Crystal, Space group, Theory, Result
SrMg3SnN4, "Cm, monoclinic", r²SCAN, powder SHG coefficient 12.9 pm/V; largest nonlinear optical coefficient d with fundamental and second harmonic polarised in the same direction 24.3 pm/V; Miller δ 0.126 pm/V
SrHgO2, "R-3m, rhombohedral", r²SCAN, powder SHG coefficient 0.00 pm/V; largest nonlinear optical coefficient d with fundamental and second harmonic polarised in the same direction 0.00 pm/V